DFT results

- Sn2(SO4)F2·H2O (space group P21/c): r2SCAN+rVV10 m$_{h}$* (21° from c) 2.9 mₑ, hole effective mass along the b axis 3.3 mₑ, hole effective mass at 21° from the normal to the bc plane 5.3 mₑ
- Ag1 Au1 F6 (space group R$\bar{3}$): r2SCAN meta-GGA energy separation ΔE to the next valence band 0.00 eV
- MnNi2Pt (space group P4/mmm): r2SCAN meta-GGA magnetisation μ$_{0M}$ 1.26 T, DOS spin polarization at E$_{F}$ -16 %
- Ag1 Al1 Ga1 Zn2 (space group P2$_{1}$/m): r2SCAN meta-GGA mean atomic volume 17 Å^3/atom
- Ba1 Cl6 Mg1 Sr1 (space group P$\bar{3}$1c): r2SCAN+rVV10 V$_{zz}$ at the Ba nucleus 0.89 ×10²¹ V/m², Ba-site field-gradient asymmetry parameter 0.00, magnitude of e²qQ/h at the Ba site 5.10 MHz, maximum barium nuclear quadrupole resonance (NQR) frequency 2.55 MHz, V$_{zz}$ at the Sr nucleus 3.10 ×10²¹ V/m², Sr-site field-gradient asymmetry parameter 0.00
- Ga1 Hf3 Ru4 (space group Pmmm): r2SCAN meta-GGA stiffness coefficient c$_{11}$ 379 GPa, stiffness coefficient c$_{12}$ 133 GPa, stiffness coefficient c$_{13}$ 131 GPa, stiffness coefficient c$_{22}$ 324 GPa, stiffness coefficient c$_{23}$ 175 GPa, stiffness coefficient c$_{33}$ 329 GPa
- Li4 Se4 Ti1 (space group I$\bar{4}$2m): r2SCAN meta-GGA formation energy from the elements -1.4 eV/atom
- ZrMn2Ni9 (space group P4/mmm): r2SCAN meta-GGA magnitude of e²qQ/h at the Mn site 2.18 MHz, maximum manganese nuclear quadrupole resonance (NQR) frequency 0.653 MHz